Simulation summary

## V_C near the interface of SiO2 on the 4H polytype of SiC, (1-100) face, 0.2 Å into the 4H-SiC from interface 1, at a site bonded to 1 O + 3 Si
HSE results
remark: one site in one model; one charge is only metastable; the defect moves or rebonds away from this site; its rebonding leaves an atom further out short of a bond; not converged with the cell's size; this method missed its lab check
E_vert(-2 → -1) − EV in 4H-SiC: 3.09 eV
energy gained by relaxing the defect in charge state -1 from the geometry of charge state -2: 0.66 eV
configuration coordinate displacement ΔQ for the -1/-2 transition: 1.7 amu^½ Å